- Cu₃P₂Y(001) surface (C2/m), 12.7 Å thin film: DFT (r2SCAN) (remark: doubtful: it includes the strain energy of another functional's geometry) surface energy σ 1.0 J m-2
- IrPdRh(0001) surface (P3̄m1), 13.3 Å thin film: hybrid DFT (HSE06) calculated E_g 0.0 eV